Cu4Pt3 in #139 | BEEF-vdW (remark: doubtful: it includes the strain energy of another functional's geometry) | formation enthalpy -0.08 eV per atom
ZnCuHfMg in #216 | MACE-MPA-0 (machine-learned potential) | formation enthalpy -0.15 eV per atom
HgSn2Se3 in #15 | PBEsol | formation enthalpy -0.26 eV per atom
Hg4Cd2SeS5 in #1 | PBEsol | formation enthalpy -0.35 eV per atom
SnIn2CdP4 in #121 | PBEsol | formation enthalpy -0.14 eV per atom
Al3Ti6C2N in #182 | LDA (remark: doubtful: it includes the strain energy of another functional's geometry) | formation enthalpy -1.05 eV per atom
In2ScYN4 in #99 | HSE06 | formation enthalpy -0.81 eV per atom
ScAg4 in I4/m | HSE06 (remark: doubtful: it includes the strain energy of another functional's geometry) | formation enthalpy -0.19 eV per atom
ordered Cd0.25Hg0.75Te in #121 | r2SCAN | formation enthalpy -0.28 eV per atom
W4NbCN4 in #156 | MACE-MPA-0 (machine-learned potential) | formation enthalpy -0.32 eV per atom
orthorhombic NiGe in Pnma | PBEsol | formation enthalpy -0.37 eV per atom
KScTeS in C2/m | MACE-MPA-0 (machine-learned potential) | formation enthalpy -1.47 eV per atom
CdSn5O6 in Pm | rev-vdW-DF2 | formation enthalpy -1.35 eV per atom
Y2AgSn in P4/mmm | optB88-vdW | formation enthalpy -0.51 eV per atom
ordered Hf0.5Zr0.5Si0.5Ge0.5O4 in #119 | WC (remark: doubtful: it includes the strain energy of another functional's geometry) | formation enthalpy -2.93 eV per atom
InPdRhY in #216 | HSE06 (remark: doubtful: it includes the strain energy of another functional's geometry) | formation enthalpy -0.94 eV per atom
Au3CuSn3 in R-3 | HSE06 | formation enthalpy -0.03 eV per atom
Pd4Se7S in P3m1 | rVV10 | formation enthalpy -0.27 eV per atom
Al3ZnTi2 in #65 | PET-MAD-S 1.6 (machine-learned potential) | formation enthalpy -0.44 eV per atom
Sc2FeAg in P4/mmm | HSE06 (remark: doubtful: it includes the strain energy of another functional's geometry) | formation enthalpy -0.02 eV per atom
Sn2GaNb5 in #15 | HSE06 (remark: doubtful: it includes the strain energy of another functional's geometry) | formation enthalpy -0.35 eV per atom
ZnCoFeTi3 in #139 | PET-OMat-S (machine-learned potential) | formation enthalpy -0.32 eV per atom
Ti2Bi in I4/mmm | PBEsol | formation enthalpy -0.20 eV per atom
Pd5Zr3 in #123 | PBEsol | formation enthalpy -0.75 eV per atom